First-principles data

Compound, System, Functional, Remark, ΔBE(Hf 4f7/2) vs. the substrate peak [eV]
amorphous HfO₂ surface at a coverage of 6.7 OH per nm², "surface Hf atom (bonded to 6 O, and to O of the adsorbate; 3.0 Å below the adsorbate-free surface's top heavy atom) beside intact adsorbed H2O2, adsorbate coverage of 0.84 per nm²", PBEsol ΔSCF on r²SCAN+rVV10 geometries, "its lab check passed, but had no case like this; one small patch, and a learned potential made the glass; less sure for a transition metal in a compound", 0.33